| compound | symmetry | system | method | result |
|---|---|---|---|---|
| ZnGa$_{2}$Se$_{4}$ (zinc gallium selenide) | Ama2 | +1% biaxial strain parallel to (001) | PBEsol | longest Se bond length in the first coordination shell 2.488 Å; perpendicular strain ε$_{⊥}$ along the (001) normal -0.881 % |
| Se$_{4}$SnZr | Imma | -1% biaxial strain parallel to (100) | PBE | longest Se bond length in the first coordination shell 2.816 Å; perpendicular strain ε$_{⊥}$ along the (100) normal 0.645 % |
| Cd$_{3}$SeTe$_{2}$ | Cm | +1% [001] uniaxial strain | PBEsol | longest Se bond length in the first coordination shell 2.676 Å; mean lateral strain ε$_{lat}$ -0.404 % |
| Nb2W2S7Se | Pm | -3.6% uniaxial strain along [100] | PBE+D3(BJ) | longest Se bond length in the first coordination shell 2.572 Å; mean lateral strain ε$_{lat}$ 0.652 % |
| Sb$_{2}$Se$_{3}$ (antimony selenide) | Pnma | -1% [001] uniaxial strain | PBE+D3(BJ) | longest Se bond length in the first coordination shell 2.788 Å; mean lateral strain ε$_{lat}$ 0.317 % |
| AsGaP$_{2}$Se$_{6}$ | P2$_{1}$ | -2% biaxial strain parallel to (100) | PBEsol | longest Se bond length in the first coordination shell 2.566 Å; perpendicular strain ε$_{⊥}$ along the (100) normal 0.910 % |
| I$_{4}$SSb$_{4}$Se$_{3}$ | Pm | -1% [100] uniaxial strain | PBE+D3(BJ) | longest Se bond length in the first coordination shell 2.799 Å; mean lateral strain ε$_{lat}$ 0.247 % |
| PbSe$_{2}$Te$_{2}$Zn$_{3}$ | Cm | -2.4% biaxial strain parallel to (010) | PBEsol | longest Se bond length in the first coordination shell 2.459 Å; perpendicular strain ε$_{⊥}$ along the (010) normal 2.205 % |
| HfS$_{2}$Se$_{2}$Sn | Pm | pressurized to 1 GPa | PBE+D3(BJ) | longest Se bond length in the first coordination shell 2.716 Å; volume strain ε$_{V}$ -3.030 % |
| Sn4S5Se3 | Cm | at 2 GPa | PBE+D3(BJ) | longest Se bond length in the first coordination shell 2.692 Å; volume strain ε$_{V}$ -5.490 % |
| S$_{7}$SeSn$_{4}$ | Cm | +2% [001] uniaxial strain | PBE+D3(BJ) | longest Se bond length in the first coordination shell 2.723 Å; mean lateral strain ε$_{lat}$ -0.596 % |
| CdPb$_{3}$Se$_{4}$ | C2/m | -1.5% biaxial strain parallel to (100) | r²SCAN | longest Se bond length in the first coordination shell 3.141 Å; perpendicular strain ε$_{⊥}$ along the (100) normal 1.611 % |